Calculated properties

| compound | system | theory | remark | result |
|---|---|---|---|---|
| amorphous In-Ga-Zn oxide (In:Ga:Zn = 2:3:1) | O atom (neighbours Ga at 1.87 Å (which has 4 O), Zn at 1.93 Å (4 O), Zn at 2.00 Å (5 O), In at 2.38 Å (5 O)), defect-free, quenched sample 4, 1 eV broadening, energy scale calibrated to ZnO's measured peak | r²SCAN with half a core hole | such values missed their lab check; a learned potential made the glass | onset of the O K-edge absorption (where the cross-section reaches 0.25 Mb) 532.55 eV; centroid of the O K-edge absorption (over 528 to 548 eV) 538.96 eV; peak energy of the O K-edge absorption (1st of 2 peaks) 536.3 eV; peak energy of the O K-edge absorption (2nd of 2 peaks) 545.4 eV |
| amorphous In-Ga mixed oxide with a molar In-to-Ga ratio of 1:1 | O atom (neighbours Ga at 1.91 Å (which has 5 O), In at 2.04 Å (5 O), In at 2.13 Å (6 O)), defect-free, melt-quenched sample 6, broadened by 1 eV, energy scale aligned to the experimental peak of ZnO | LAK with a full core hole on r²SCAN geometries | such values missed their lab check; a learned potential made the glass | onset of the O K-edge absorption (where the cross-section reaches 0.25 Mb) 531.34 eV; centroid of the O K-edge absorption (over 528 to 548 eV) 538.45 eV; peak energy of the O K-edge absorption (1st of 3 peaks) 533.3 eV; peak energy of the O K-edge absorption (2nd of 3 peaks) 538.6 eV; peak energy of the O K-edge absorption (3rd of 3 peaks) 543.9 eV |
| amorphous Ga-Zn oxide (Ga:Zn = 1:1) | O atom (neighbours Ga at 1.91 Å (which has 5 O), Zn at 1.96 Å (4 O), Zn at 1.97 Å (4 O), Zn at 2.29 Å (4 O)), defect-free, quenched sample 3, 1 eV broadening, energy scale calibrated to ZnO's measured peak | r²SCAN with a full core hole | such values missed their lab check; a learned potential made the glass | onset of the O K-edge absorption (where the cross-section reaches 0.25 Mb) 532.33 eV; centroid of the O K-edge absorption (over 528 to 548 eV) 538.52 eV; peak energy of the O K-edge absorption (1st of 2 peaks) 534.6 eV; peak energy of the O K-edge absorption (2nd of 2 peaks) 547.2 eV |
| amorphous InGaZnO4 generated with a cooling rate of 270 K/ps | O atom (neighbours Ga at 1.83 Å (which has 4 O), Zn at 1.89 Å (4 O), Ga at 1.92 Å (5 O)), defect-free, melt-quenched sample 8, broadened by 1 eV, energy scale aligned to the experimental peak of ZnO | LAK with a full core hole on r²SCAN geometries | such values missed their lab check; a learned potential made the glass | onset of the O K-edge absorption (where the cross-section reaches 0.25 Mb) 532.43 eV; centroid of the O K-edge absorption (over 528 to 548 eV) 538.86 eV; peak energy of the O K-edge absorption (1st of 3 peaks) 534.9 eV; peak energy of the O K-edge absorption (2nd of 3 peaks) 540.2 eV; peak energy of the O K-edge absorption (3rd of 3 peaks) 544.5 eV |
| amorphous In-Zn oxide (In:Zn = 1:5) | O atom (neighbours Zn at 1.94 Å (which has 3 O), Zn at 1.98 Å (4 O), Zn at 2.05 Å (4 O), Zn at 2.25 Å (3 O); 2.91 Å from the defect) at an O vacancy (charge 0; the missing O was bonded to 1 In and 3 Zn; nearest metals Zn at 1.5 Å, Zn at 2.0 Å, Zn at 2.4 Å, In at 2.5 Å and Zn at 3.1 Å), 1 eV broadening, energy scale calibrated to ZnO's measured peak | r²SCAN with a full core hole | such values missed their lab check; a learned potential made the glass | onset of the O K-edge absorption (where the cross-section reaches 0.25 Mb) 531.40 eV; centroid of the O K-edge absorption (over 528 to 548 eV) 538.20 eV; peak energy of the O K-edge absorption (1st of 2 peaks) 534.6 eV; peak energy of the O K-edge absorption (2nd of 2 peaks) 537.8 eV |
| amorphous In-Ga mixed oxide with a molar In-to-Ga ratio of 1:5 | O atom (neighbours Ga at 1.88 Å (which has 5 O), Ga at 1.91 Å (5 O), Ga at 1.95 Å (5 O)), defect-free, melt-quenched sample 8, broadened by 1 eV, energy scale aligned to the experimental peak of ZnO | r²SCAN with a full core hole | such values missed their lab check; a learned potential made the glass | onset of the O K-edge absorption (where the cross-section reaches 0.25 Mb) 532.41 eV; centroid of the O K-edge absorption (over 528 to 548 eV) 539.15 eV; peak energy of the O K-edge absorption (1st of 3 peaks) 534.3 eV; peak energy of the O K-edge absorption (2nd of 3 peaks) 538.9 eV; peak energy of the O K-edge absorption (3rd of 3 peaks) 541.9 eV |
| amorphous In-Ga-Zn oxide (In:Ga:Zn = 1:3:6) | O atom (neighbours Zn at 1.98 Å (which has 4 O), Zn at 1.99 Å (4 O), Zn at 2.01 Å (4 O), In at 2.18 Å (3 O); 1.54 Å from the defect) at an O vacancy (charge 0; the missing O was bonded to 1 In, 1 Ga and 2 Zn; nearest metals In at 1.6 Å, Ga at 1.9 Å, Zn at 2.1 Å, Zn at 2.1 Å and Zn at 3.5 Å), 1 eV broadening, energy scale calibrated to ZnO's measured peak | r²SCAN with half a core hole | such values missed their lab check; a learned potential made the glass | onset of the O K-edge absorption (where the cross-section reaches 0.25 Mb) 531.58 eV; centroid of the O K-edge absorption (over 528 to 548 eV) 538.67 eV; peak energy of the O K-edge absorption (1st of 3 peaks) 535.2 eV; peak energy of the O K-edge absorption (2nd of 3 peaks) 541.7 eV; peak energy of the O K-edge absorption (3rd of 3 peaks) 544.3 eV |
| amorphous In-Zn mixed oxide with a molar In-to-Zn ratio of 1:2 | O atom (neighbours Zn at 1.87 Å (which has 3 O), Zn at 1.99 Å (4 O), Zn at 2.00 Å (4 O), Zn at 2.03 Å (4 O); 2.8 Å from the defect) at an O vacancy (charge +2; the missing O was bonded to 1 In and 3 Zn; nearest metals Zn at 1.6 Å, Zn at 2.2 Å, Zn at 2.2 Å, In at 3.2 Å and In at 3.3 Å), 1 eV broadening, energies calibrated against the measured ZnO peak | r²SCAN with half a core hole | such values missed their lab check; a learned potential made the glass; includes a lasting rearrangement of the glass | onset of the O K-edge absorption (where the cross-section reaches 0.25 Mb) 532.07 eV; centroid of the O K-edge absorption (over 528 to 548 eV) 538.84 eV; peak energy of the O K-edge absorption (1st of 3 peaks) 535.3 eV; peak energy of the O K-edge absorption (2nd of 3 peaks) 536.9 eV; peak energy of the O K-edge absorption (3rd of 3 peaks) 547.2 eV |
| a-InGaZnO (In:Ga:Zn = 2:1:3) | O atom (neighbours Ga at 1.79 Å (which has 4 O), In at 2.15 Å (6 O), In at 2.16 Å (6 O); 3.67 Å from the defect) at an O vacancy (charge 0; the missing O was bonded to 1 In and 2 Zn; nearest metals In at 1.2 Å, Zn at 2.3 Å, Zn at 2.4 Å, In at 3.0 Å and Zn at 3.1 Å), 1 eV broadening, energies calibrated against the measured ZnO peak | r²SCAN with half a core hole | such values missed their lab check; a learned potential made the glass; includes a lasting rearrangement of the glass | onset of the O K-edge absorption (where the cross-section reaches 0.25 Mb) 531.86 eV; centroid of the O K-edge absorption (over 528 to 548 eV) 538.47 eV; peak energy of the O K-edge absorption (1st of 2 peaks) 534.8 eV; peak energy of the O K-edge absorption (2nd of 2 peaks) 539.0 eV |
| amorphous In-Ga-Zn oxide (In:Ga:Zn = 5:1:6) | O atom (neighbours Zn at 2.03 Å (which has 5 O), In at 2.06 Å (5 O), In at 2.14 Å (5 O), In at 2.34 Å (6 O)), defect-free, quenched sample 5, 1 eV broadening, energy scale calibrated to ZnO's measured peak | r²SCAN with half a core hole | such values missed their lab check; a learned potential made the glass | onset of the O K-edge absorption (where the cross-section reaches 0.25 Mb) 531.66 eV; centroid of the O K-edge absorption (over 528 to 548 eV) 538.43 eV; peak energy of the O K-edge absorption (1st of 2 peaks) 534.2 eV; peak energy of the O K-edge absorption (2nd of 2 peaks) 538.9 eV |
| amorphous In-Ga-Zn oxide (In:Ga:Zn = 10:1:1) | O atom (of a hydroxyl; neighbours In at 2.16 Å (which has 5 O), In at 2.29 Å (6 O), In at 2.46 Å (6 O); H at 0.972 Å; 0.97 Å from the defect) at interstitial H (charge +1; as a hydroxyl; nearest metals In at 2.7 Å, In at 2.7 Å, In at 2.7 Å, In at 3.2 Å and In at 3.2 Å), 1 eV broadening, energy scale calibrated to ZnO's measured peak | r²SCAN with a full core hole | such values missed their lab check; a learned potential made the glass; the structure isn't a minimum in HSE06 | onset of the O K-edge absorption (where the cross-section reaches 0.25 Mb) 533.56 eV; centroid of the O K-edge absorption (over 528 to 548 eV) 539.10 eV; peak energy of the O K-edge absorption (1st of 2 peaks) 535.6 eV; peak energy of the O K-edge absorption (2nd of 2 peaks) 539.6 eV |
| amorphous In-Ga mixed oxide with a molar In-to-Ga ratio of 1:2 | O atom (neighbours Ga at 1.85 Å (which has 4 O), Ga at 1.98 Å (5 O), In at 2.13 Å (5 O); 3.13 Å from the defect) at an O vacancy (charge 0; the missing O was bonded to 4 In; nearest metals In at 1.9 Å, In at 2.1 Å, In at 2.2 Å, Ga at 3.3 Å and In at 3.6 Å), 1 eV broadening, energies calibrated against the measured ZnO peak | LAK with a full core hole on r²SCAN geometries | such values missed their lab check; a learned potential made the glass | onset of the O K-edge absorption (where the cross-section reaches 0.25 Mb) 531.93 eV; centroid of the O K-edge absorption (over 528 to 548 eV) 538.87 eV; peak energy of the O K-edge absorption (1st of 4 peaks) 533.3 eV; peak energy of the O K-edge absorption (2nd of 4 peaks) 538.4 eV; peak energy of the O K-edge absorption (3rd of 4 peaks) 542.6 eV; peak energy of the O K-edge absorption (4th of 4 peaks) 544.4 eV |
| amorphous Ga-Zn mixed oxide with a molar Ga-to-Zn ratio of 1:5 | O atom (neighbours Ga at 1.85 Å (which has 4 O), Zn at 1.91 Å (4 O), Zn at 1.93 Å (4 O)), defect-free, melt-quenched sample 2, broadened by 1 eV, energy scale aligned to the experimental peak of ZnO | r²SCAN with half a core hole | such values missed their lab check; a learned potential made the glass | onset of the O K-edge absorption (where the cross-section reaches 0.25 Mb) 532.19 eV; centroid of the O K-edge absorption (over 528 to 548 eV) 539.16 eV; peak energy of the O K-edge absorption (1st of 3 peaks) 534.0 eV; peak energy of the O K-edge absorption (2nd of 3 peaks) 537.1 eV; peak energy of the O K-edge absorption (3rd of 3 peaks) 544.6 eV |
| amorphous Ga-Zn oxide (Ga:Zn = 5:1) | O atom (neighbours Ga at 1.85 Å (which has 5 O), Ga at 1.87 Å (4 O), Ga at 2.02 Å (5 O); 1.45 Å from the defect) at an O vacancy (charge +2; the missing O was bonded to 3 Ga; nearest metals Ga at 1.8 Å, Ga at 2.0 Å, Ga at 2.4 Å, Ga at 3.2 Å and Ga at 3.2 Å), 1 eV broadening, energy scale calibrated to ZnO's measured peak | r²SCAN with a full core hole | such values missed their lab check; a learned potential made the glass | onset of the O K-edge absorption (where the cross-section reaches 0.25 Mb) 532.57 eV; centroid of the O K-edge absorption (over 528 to 548 eV) 539.03 eV; peak energy of the O K-edge absorption (1st of 4 peaks) 534.0 eV; peak energy of the O K-edge absorption (2nd of 4 peaks) 537.6 eV; peak energy of the O K-edge absorption (3rd of 4 peaks) 540.2 eV; peak energy of the O K-edge absorption (4th of 4 peaks) 546.1 eV |
| amorphous In-Ga-Zn oxide (In:Ga:Zn = 2:1:2) | O atom (neighbours Ga at 1.91 Å (which has 5 O), Zn at 1.93 Å (4 O), Zn at 1.97 Å (5 O)), defect-free, quenched sample 6, 1 eV broadening, energy scale calibrated to ZnO's measured peak | r²SCAN with a full core hole | such values missed their lab check; a learned potential made the glass | onset of the O K-edge absorption (where the cross-section reaches 0.25 Mb) 531.80 eV; centroid of the O K-edge absorption (over 528 to 548 eV) 538.55 eV; peak energy of the O K-edge absorption (1st of 3 peaks) 534.6 eV; peak energy of the O K-edge absorption (2nd of 3 peaks) 538.8 eV; peak energy of the O K-edge absorption (3rd of 3 peaks) 543.7 eV |
| amorphous In-Ga-Zn oxide (In:Ga:Zn = 4:1:1) | O atom (of a hydroxyl; neighbours In at 2.20 Å (which has 6 O), In at 2.21 Å (6 O), In at 2.38 Å (5 O); H at 0.967 Å; 0.97 Å from the defect) at interstitial H (charge +1; as a hydroxyl; nearest metals In at 2.6 Å, In at 2.7 Å, In at 2.7 Å, In at 3.0 Å and In at 3.1 Å), 1 eV broadening, energy scale calibrated to ZnO's measured peak | r²SCAN with half a core hole | such values missed their lab check; a learned potential made the glass | onset of the O K-edge absorption (where the cross-section reaches 0.25 Mb) 533.70 eV; centroid of the O K-edge absorption (over 528 to 548 eV) 539.55 eV; peak energy of the O K-edge absorption (1st of 2 peaks) 535.6 eV; peak energy of the O K-edge absorption (2nd of 2 peaks) 540.9 eV |
| a-InGaZnO (In:Ga:Zn = 1:1:4) | O atom (neighbours Ga at 1.85 Å (which has 4 O), Zn at 1.93 Å (5 O), Zn at 1.93 Å (4 O)), defect-free, melt-quenched sample 5, broadened by 1 eV, energy scale aligned to the experimental peak of ZnO | r²SCAN with a full core hole | such values missed their lab check; a learned potential made the glass | onset of the O K-edge absorption (where the cross-section reaches 0.25 Mb) 532.40 eV; centroid of the O K-edge absorption (over 528 to 548 eV) 538.46 eV; peak energy of the O K-edge absorption (1st of 4 peaks) 535.2 eV; peak energy of the O K-edge absorption (2nd of 4 peaks) 536.9 eV; peak energy of the O K-edge absorption (3rd of 4 peaks) 540.1 eV; peak energy of the O K-edge absorption (4th of 4 peaks) 545.5 eV |
| a-InGaZnO (In:Ga:Zn = 2:2:1) | mean spectrum of 8 random O atoms, defect-free, melt-quenched sample 6, broadened by 1 eV, energy scale aligned to the experimental peak of ZnO | r²SCAN with a full core hole | such values missed their lab check; a learned potential made the glass | onset of the O K-edge absorption (where the cross-section reaches 0.25 Mb) 531.92 eV; centroid of the O K-edge absorption (over 528 to 548 eV) 538.57 eV; peak energy of the O K-edge absorption (1st of 2 peaks) 534.0 eV; peak energy of the O K-edge absorption (2nd of 2 peaks) 538.1 eV |
| amorphous In-Zn oxide (In:Zn = 1:3) | O atom (neighbours Zn at 1.90 Å (which has 4 O), Zn at 1.94 Å (4 O), In at 2.11 Å (5 O), Zn at 2.44 Å (5 O)), defect-free, quenched sample 7, 1 eV broadening, energy scale calibrated to ZnO's measured peak | r²SCAN with half a core hole | such values missed their lab check; a learned potential made the glass | onset of the O K-edge absorption (where the cross-section reaches 0.25 Mb) 531.63 eV; centroid of the O K-edge absorption (over 528 to 548 eV) 538.51 eV; peak energy of the O K-edge absorption (1st of 4 peaks) 533.1 eV; peak energy of the O K-edge absorption (2nd of 4 peaks) 536.2 eV; peak energy of the O K-edge absorption (3rd of 4 peaks) 537.6 eV; peak energy of the O K-edge absorption (4th of 4 peaks) 542.1 eV |
| a-InGaZnO (In:Ga:Zn = 1:2:1) | O atom (neighbours Ga at 1.81 Å (which has 4 O), Zn at 2.04 Å (5 O), In at 2.11 Å (6 O)), defect-free, melt-quenched sample 7, broadened by 1 eV, energy scale aligned to the experimental peak of ZnO | r²SCAN with half a core hole | such values missed their lab check; a learned potential made the glass | onset of the O K-edge absorption (where the cross-section reaches 0.25 Mb) 531.66 eV; centroid of the O K-edge absorption (over 528 to 548 eV) 538.48 eV; peak energy of the O K-edge absorption (1st of 3 peaks) 533.9 eV; peak energy of the O K-edge absorption (2nd of 3 peaks) 536.1 eV; peak energy of the O K-edge absorption (3rd of 3 peaks) 538.6 eV |
| amorphous In-Ga-Zn oxide (In:Ga:Zn = 1:1:2) | O atom (neighbours Ga at 1.82 Å (which has 4 O), Zn at 1.95 Å (4 O), In at 2.11 Å (5 O)), defect-free, quenched sample 5, 1 eV broadening, energy scale calibrated to ZnO's measured peak | LAK with a full core hole on r²SCAN geometries | such values missed their lab check; a learned potential made the glass | onset of the O K-edge absorption (where the cross-section reaches 0.25 Mb) 531.78 eV; centroid of the O K-edge absorption (over 528 to 548 eV) 538.59 eV; peak energy of the O K-edge absorption (1st of 3 peaks) 534.9 eV; peak energy of the O K-edge absorption (2nd of 3 peaks) 536.8 eV; peak energy of the O K-edge absorption (3rd of 3 peaks) 545.3 eV |
| a-InGaZnO (In:Ga:Zn = 2:1:1) | O atom (neighbours In at 2.04 Å (which has 6 O), Zn at 2.09 Å (5 O), In at 2.23 Å (6 O), In at 2.26 Å (7 O)), defect-free, melt-quenched sample 8, broadened by 1 eV, energy scale aligned to the experimental peak of ZnO | LAK with a full core hole on r²SCAN geometries | such values missed their lab check; a learned potential made the glass | onset of the O K-edge absorption (where the cross-section reaches 0.25 Mb) 531.34 eV; centroid of the O K-edge absorption (over 528 to 548 eV) 538.57 eV; peak energy of the O K-edge absorption (1st of 5 peaks) 533.0 eV; peak energy of the O K-edge absorption (2nd of 5 peaks) 534.9 eV; peak energy of the O K-edge absorption (3rd of 5 peaks) 537.2 eV; peak energy of the O K-edge absorption (4th of 5 peaks) 540.8 eV |
| amorphous In-Zn mixed oxide with a molar In-to-Zn ratio of 5:1 | O atom (neighbours Zn at 2.01 Å (which has 3 O), In at 2.05 Å (6 O), Zn at 2.09 Å (4 O), In at 2.18 Å (6 O); 2.76 Å from the defect) at an O vacancy (charge 0; the missing O was bonded to 1 In and 2 Zn; nearest metals Zn at 1.6 Å, Zn at 1.6 Å, In at 1.8 Å, In at 3.1 Å and In at 3.6 Å), 1 eV broadening, energies calibrated against the measured ZnO peak | r²SCAN with a full core hole | such values missed their lab check; a learned potential made the glass | onset of the O K-edge absorption (where the cross-section reaches 0.25 Mb) 531.69 eV; centroid of the O K-edge absorption (over 528 to 548 eV) 538.47 eV; peak energy of the O K-edge absorption (1st of 2 peaks) 533.3 eV; peak energy of the O K-edge absorption (2nd of 2 peaks) 538.2 eV |
| amorphous Ga-Zn mixed oxide with a molar Ga-to-Zn ratio of 1:2 | O atom (neighbours Ga at 1.84 Å (which has 4 O), Ga at 1.88 Å (4 O), Ga at 1.96 Å (5 O)), defect-free, melt-quenched sample 5, broadened by 1 eV, energy scale aligned to the experimental peak of ZnO | r²SCAN with half a core hole | such values missed their lab check; a learned potential made the glass | onset of the O K-edge absorption (where the cross-section reaches 0.25 Mb) 533.30 eV; centroid of the O K-edge absorption (over 528 to 548 eV) 539.36 eV; peak energy of the O K-edge absorption (1st of 3 peaks) 535.6 eV; peak energy of the O K-edge absorption (2nd of 3 peaks) 537.9 eV; peak energy of the O K-edge absorption (3rd of 3 peaks) 542.0 eV |
| a-InGaZnO (In:Ga:Zn = 3:2:1) | O atom (neighbours Ga at 1.87 Å (which has 4 O), Ga at 1.93 Å (4 O), In at 2.13 Å (6 O); 1.46 Å from the defect) at an O vacancy (charge +2; the missing O was bonded to 1 In and 2 Ga; nearest metals Ga at 1.7 Å, In at 2.4 Å, Ga at 2.9 Å, Ga at 3.0 Å and In at 3.4 Å), 1 eV broadening, energies calibrated against the measured ZnO peak | LAK with a full core hole on r²SCAN geometries | such values missed their lab check; a learned potential made the glass; includes a lasting rearrangement of the glass | onset of the O K-edge absorption (where the cross-section reaches 0.25 Mb) 532.23 eV; centroid of the O K-edge absorption (over 528 to 548 eV) 538.18 eV; peak energy of the O K-edge absorption (1st of 2 peaks) 534.5 eV; peak energy of the O K-edge absorption (2nd of 2 peaks) 536.4 eV |
| In2O3 (amorphous) | O atom (neighbours In at 2.05 Å (which has 6 O), In at 2.05 Å (5 O), In at 2.15 Å (6 O)), defect-free, melt-quenched sample 6, broadened by 1 eV, energy scale aligned to the experimental peak of ZnO | LAK with a full core hole on r²SCAN geometries | such values missed their lab check; a learned potential made the glass | onset of the O K-edge absorption (where the cross-section reaches 0.25 Mb) 531.09 eV; centroid of the O K-edge absorption (over 528 to 548 eV) 538.23 eV; peak energy of the O K-edge absorption (1st of 3 peaks) 533.3 eV; peak energy of the O K-edge absorption (2nd of 3 peaks) 537.5 eV; peak energy of the O K-edge absorption (3rd of 3 peaks) 542.6 eV |
| amorphous In-Ga mixed oxide with a molar In-to-Ga ratio of 2:1 | O atom (neighbours Ga at 1.84 Å (which has 4 O), In at 2.14 Å (5 O), In at 2.15 Å (6 O)), defect-free, melt-quenched sample 6, broadened by 1 eV, energy scale aligned to the experimental peak of ZnO | LAK with a full core hole on r²SCAN geometries | such values missed their lab check; a learned potential made the glass | onset of the O K-edge absorption (where the cross-section reaches 0.25 Mb) 531.72 eV; centroid of the O K-edge absorption (over 528 to 548 eV) 538.46 eV; peak energy of the O K-edge absorption (1st of 4 peaks) 533.4 eV; peak energy of the O K-edge absorption (2nd of 4 peaks) 536.9 eV; peak energy of the O K-edge absorption (3rd of 4 peaks) 540.9 eV; peak energy of the O K-edge absorption (4th of 4 peaks) 544.4 eV |
| amorphous Ga-Zn mixed oxide with a molar Ga-to-Zn ratio of 2:1 | O atom (neighbours Ga at 1.83 Å (which has 5 O), Zn at 1.84 Å (4 O), Zn at 1.97 Å (4 O)), lower-energy rearrangement of defect-free quenched sample 8, with a broadening of 1 eV, photon energies calibrated to the peak measured for ZnO | r²SCAN with a full core hole | such values missed their lab check; a learned potential made the glass | onset of the O K-edge absorption (where the cross-section reaches 0.25 Mb) 532.12 eV; centroid of the O K-edge absorption (over 528 to 548 eV) 538.93 eV; peak energy of the O K-edge absorption (1st of 3 peaks) 534.6 eV; peak energy of the O K-edge absorption (2nd of 3 peaks) 536.1 eV; peak energy of the O K-edge absorption (3rd of 3 peaks) 544.8 eV |
| a-InGaZnO (In:Ga:Zn = 1:4:1) | O atom (neighbours Zn at 1.91 Å (which has 4 O), In at 2.11 Å (5 O), In at 2.19 Å (6 O)), defect-free, melt-quenched sample 4, broadened by 1 eV, energy scale aligned to the experimental peak of ZnO | r²SCAN with half a core hole | such values missed their lab check; a learned potential made the glass | onset of the O K-edge absorption (where the cross-section reaches 0.25 Mb) 531.28 eV; centroid of the O K-edge absorption (over 528 to 548 eV) 538.26 eV; peak energy of the O K-edge absorption (1st of 4 peaks) 533.5 eV; peak energy of the O K-edge absorption (2nd of 4 peaks) 536.5 eV; peak energy of the O K-edge absorption (3rd of 4 peaks) 539.7 eV; peak energy of the O K-edge absorption (4th of 4 peaks) 544.7 eV |
| Ga2O3 (amorphous) | O atom (of a hydroxyl; neighbours Ga at 1.88 Å (which has 4 O), Ga at 1.96 Å (6 O); H at 0.978 Å; 0.98 Å from the defect) at interstitial H (charge +1; as a hydroxyl; nearest metals Ga at 2.4 Å, Ga at 2.5 Å, Ga at 2.5 Å, Ga at 2.6 Å and Ga at 3.0 Å), 1 eV broadening, energies calibrated against the measured ZnO peak | r²SCAN with a full core hole | such values missed their lab check; a learned potential made the glass | onset of the O K-edge absorption (where the cross-section reaches 0.25 Mb) 534.39 eV; centroid of the O K-edge absorption (over 528 to 548 eV) 539.84 eV; peak energy of the O K-edge absorption (1st of 2 peaks) 536.6 eV; peak energy of the O K-edge absorption (2nd of 2 peaks) 540.7 eV |
| a-InGaZnO (In:Ga:Zn = 1:3:2) | O atom (neighbours Ga at 1.93 Å (which has 3 O), Ga at 1.97 Å (4 O), Zn at 2.10 Å (5 O), In at 2.27 Å (5 O); 2.87 Å from the defect) at an O vacancy (charge 0; the missing O was bonded to 2 Ga and 1 Zn; nearest metals Ga at 1.5 Å, Ga at 1.5 Å, Zn at 2.0 Å, Ga at 2.9 Å and Zn at 3.5 Å), 1 eV broadening, energies calibrated against the measured ZnO peak | LAK with a full core hole on r²SCAN geometries | such values missed their lab check; a learned potential made the glass | onset of the O K-edge absorption (where the cross-section reaches 0.25 Mb) 532.04 eV; centroid of the O K-edge absorption (over 528 to 548 eV) 538.29 eV; peak energy of the O K-edge absorption (1st of 3 peaks) 534.9 eV; peak energy of the O K-edge absorption (2nd of 3 peaks) 536.5 eV; peak energy of the O K-edge absorption (3rd of 3 peaks) 538.7 eV |
| a-InGaZnO (In:Ga:Zn = 4:2:3) | O atom (neighbours In at 2.06 Å (which has 5 O), In at 2.15 Å (6 O), In at 2.25 Å (5 O)), defect-free, melt-quenched sample 6, broadened by 1 eV, energy scale aligned to the experimental peak of ZnO | r²SCAN with a full core hole | such values missed their lab check; a learned potential made the glass | onset of the O K-edge absorption (where the cross-section reaches 0.25 Mb) 530.96 eV; centroid of the O K-edge absorption (over 528 to 548 eV) 538.24 eV; peak energy of the O K-edge absorption (1st of 5 peaks) 532.9 eV; peak energy of the O K-edge absorption (2nd of 5 peaks) 536.3 eV; peak energy of the O K-edge absorption (3rd of 5 peaks) 541.9 eV; peak energy of the O K-edge absorption (4th of 5 peaks) 544.7 eV |